Computed values

1. tetragonal Mg5InAl2 (No. 140): r2SCAN Drude plasma frequency 5.41 eV, r.m.s. Fermi speed 8.28 ×10⁵ m/s, ρ·λ 14.8 ×10⁻¹⁶ Ω m², lowest Drude plasma frequency 5.31 eV, largest principal value of ωp 5.60 eV, ρλ along the most favorable axis 14.8 ×10⁻¹⁶ Ω m²
2. tetragonal Mg4PdIn (No. 140): r2SCAN Drude plasma frequency 5.58 eV, r.m.s. Fermi speed 8.53 ×10⁵ m/s, ρ·λ 14.5 ×10⁻¹⁶ Ω m², lowest Drude plasma frequency 5.16 eV, largest principal value of ωp 5.78 eV, ρλ along the most favorable axis 13.8 ×10⁻¹⁶ Ω m²
3. tetragonal SrCd2Ga2 (No. 139): r2SCAN Drude plasma frequency 5.64 eV, r.m.s. Fermi speed 9.48 ×10⁵ m/s, ρ·λ 14.9 ×10⁻¹⁶ Ω m², lowest Drude plasma frequency 5.12 eV, largest principal value of ωp 6.57 eV, ρλ along the most favorable axis 11.6 ×10⁻¹⁶ Ω m²
4. rhombohedral Ca2LaZn2Ga2 (No. 166): r2SCAN Drude plasma frequency 3.30 eV, r.m.s. Fermi speed 4.75 ×10⁵ m/s, ρ·λ 22.8 ×10⁻¹⁶ Ω m², lowest Drude plasma frequency 2.99 eV, largest principal value of ωp 3.84 eV, ρλ along the most favorable axis 17.1 ×10⁻¹⁶ Ω m²
5. LaAu2Ga2 (I4/mmm): r2SCAN Drude plasma frequency 5.26 eV, r.m.s. Fermi speed 7.27 ×10⁵ m/s, ρ·λ 13.8 ×10⁻¹⁶ Ω m², lowest Drude plasma frequency 3.90 eV, largest principal value of ωp 5.82 eV, ρλ along the most favorable axis 11.3 ×10⁻¹⁶ Ω m²
6. orthorhombic Ba3Ag (No. 71): r2SCAN Drude plasma frequency 2.29 eV, r.m.s. Fermi speed 3.44 ×10⁵ m/s, ρ·λ 34.5 ×10⁻¹⁶ Ω m², lowest Drude plasma frequency 1.63 eV, largest principal value of ωp 2.60 eV, ρλ along the most favorable axis 27.2 ×10⁻¹⁶ Ω m²
7. CaScAgAu (F-43m): r2SCAN Drude plasma frequency 5.67 eV, r.m.s. Fermi speed 5.98 ×10⁵ m/s, ρ·λ 9.68 ×10⁻¹⁶ Ω m²
8. tetragonal TbRh4B4 (No. 137): r2SCAN Drude plasma frequency 3.73 eV, r.m.s. Fermi speed 3.57 ×10⁵ m/s, ρ·λ 13.8 ×10⁻¹⁶ Ω m², lowest Drude plasma frequency 3.09 eV, largest principal value of ωp 4.01 eV, ρλ along the most favorable axis 12.5 ×10⁻¹⁶ Ω m²
9. hexagonal Ti6Al2Ge (No. 189): r2SCAN Drude plasma frequency 2.46 eV, r.m.s. Fermi speed 2.20 ×10⁵ m/s, ρ·λ 19.9 ×10⁻¹⁶ Ω m², lowest Drude plasma frequency 1.38 eV, largest principal value of ωp 3.79 eV, ρλ along the most favorable axis 8.86 ×10⁻¹⁶ Ω m²
10. orthorhombic Ca2Co3Ir2B4 (No. 69): r2SCAN Drude plasma frequency 2.98 eV, r.m.s. Fermi speed 2.77 ×10⁵ m/s, ρ·λ 17.5 ×10⁻¹⁶ Ω m², lowest Drude plasma frequency 2.62 eV, largest principal value of ωp 3.54 eV, ρλ along the most favorable axis 13.4 ×10⁻¹⁶ Ω m²
11. trigonal LaScRh2Ga2 (No. 164): r2SCAN Drude plasma frequency 3.40 eV, r.m.s. Fermi speed 3.32 ×10⁵ m/s, ρ·λ 15.5 ×10⁻¹⁶ Ω m², lowest Drude plasma frequency 2.44 eV, largest principal value of ωp 3.79 eV, ρλ along the most favorable axis 13.2 ×10⁻¹⁶ Ω m²
12. tetragonal BaAg2Sn2 (No. 129): r2SCAN Drude plasma frequency 4.92 eV, r.m.s. Fermi speed 7.55 ×10⁵ m/s, ρ·λ 15.8 ×10⁻¹⁶ Ω m², lowest Drude plasma frequency 3.81 eV, largest principal value of ωp 5.38 eV, ρλ along the most favorable axis 13.1 ×10⁻¹⁶ Ω m²
13. monoclinic CrPd8Pt2 (No. 12): r2SCAN Drude plasma frequency 4.41 eV, r.m.s. Fermi speed 2.79 ×10⁵ m/s, ρ·λ 8.88 ×10⁻¹⁶ Ω m², lowest Drude plasma frequency 4.29 eV, largest principal value of ωp 4.59 eV, ρλ along the most favorable axis 8.38 ×10⁻¹⁶ Ω m²
14. tetragonal La2Cu3SnGe4 (No. 115): r2SCAN Drude plasma frequency 3.19 eV, r.m.s. Fermi speed 5.76 ×10⁵ m/s, ρ·λ 31.5 ×10⁻¹⁶ Ω m², lowest Drude plasma frequency 1.31 eV, largest principal value of ωp 3.80 eV, ρλ along the most favorable axis 23.1 ×10⁻¹⁶ Ω m²
15. tetragonal MoNi6Ga (No. 123): r2SCAN Drude plasma frequency 2.81 eV, r.m.s. Fermi speed 1.98 ×10⁵ m/s, ρ·λ 15.0 ×10⁻¹⁶ Ω m², lowest Drude plasma frequency 2.31 eV, largest principal value of ωp 3.02 eV, ρλ along the most favorable axis 12.3 ×10⁻¹⁶ Ω m²
16. tetragonal LiSrMgSn2 (No. 119): r2SCAN Drude plasma frequency 3.84 eV, r.m.s. Fermi speed 7.95 ×10⁵ m/s, ρ·λ 26.8 ×10⁻¹⁶ Ω m², lowest Drude plasma frequency 3.21 eV, largest principal value of ωp 4.12 eV, ρλ along the most favorable axis 24.2 ×10⁻¹⁶ Ω m²